{"formula": "L12 NbZn3", "xc": "LDA", "electronic density of states near the Fermi level (within about 0.2 eV) [states/eV per atom]": 0.332, "mean Fermi velocity ⟨vF⟩ [10⁵ m/s]": 5.645, "Voigt–Reuss–Hill shear modulus [GPa]": 85.45, "polycrystalline Young's modulus (Hill) [GPa]": 215.8, "elastic stiffness constant C11 [GPa]": 235.1, "elastic stiffness constant C12 [GPa]": 109.8}
{"formula": "B4N2AsP", "sg": "No. 6", "case": "pressurized to 1.5 GPa", "xc": "AM05", "electronic density of states near the Fermi level (within about 0.2 eV) [states/eV per atom]": 0.041}
{"formula": "Si3Te4", "sg": "No. 166", "xc": "N12", "remark": "doubtful", "electronic density of states near the Fermi level (within about 0.2 eV) [states/eV per atom]": 0.494}
{"formula": "Pb2NbO4 (lead niobium oxide)", "sg": "No. 139", "xc": "PBEsol", "electronic density of states near the Fermi level (within about 0.2 eV) [states/eV per atom]": 0.389}
{"formula": "ordered Si0.5Ge0.125Sn0.375", "sg": "No. 35", "case": "+3% biaxial strain parallel to (001)", "xc": "v2-sregTM", "electronic density of states near the Fermi level (within about 0.2 eV) [states/eV per atom]": 0.026}
{"formula": "Sc-Mg-Ag compound Sc3MgAg2", "sg": "No. 123", "xc": "AM05", "electronic density of states near the Fermi level (within about 0.2 eV) [states/eV per atom]": 1.029}
{"formula": "Co6SiGe2", "sg": "No. 189", "xc": "optB88-vdW", "electronic density of states near the Fermi level (within about 0.2 eV) [states/eV per atom]": 1.421, "spin polarisation near the Fermi level [%]": -61.24, "maximum spin magnetic moment on a single atom [μ_B]": 0.953}
{"formula": "La-Au-Ag-Al compound LaAu2AgAl2", "sg": "No. 164", "xc": "HSE06", "electronic density of states near the Fermi level (within about 0.2 eV) [states/eV per atom]": 0.431}
{"formula": "W-Ru compound W3Ru", "sg": "No. 225", "case": "lattice fixed to that of Nb3Ru", "xc": "WC", "electronic density of states near the Fermi level (within about 0.2 eV) [states/eV per atom]": 1.223, "mean Fermi velocity ⟨vF⟩ [10⁵ m/s]": 3.541}
{"formula": "V2MoRe", "sg": "F-43m", "case": "on the lattice of V2MoCr", "xc": "mBEEF", "electronic density of states near the Fermi level (within about 0.2 eV) [states/eV per atom]": 0.454, "mean Fermi velocity ⟨vF⟩ [10⁵ m/s]": 6.311}
{"formula": "gallane", "sg": "No. 71", "xc": "rev-vdW-DF2", "electronic density of states near the Fermi level (within about 0.2 eV) [states/eV per atom]": 0.177, "mean Fermi velocity ⟨vF⟩ [10⁵ m/s]": 4.319}
{"formula": "Heusler ZrPd2Al", "case": "(001) plane strained biaxially by +3%, remaining dimensions unchanged", "xc": "v2-sregTM", "electronic density of states near the Fermi level (within about 0.2 eV) [states/eV per atom]": 0.712, "mean Fermi velocity ⟨vF⟩ [10⁵ m/s]": 3.786}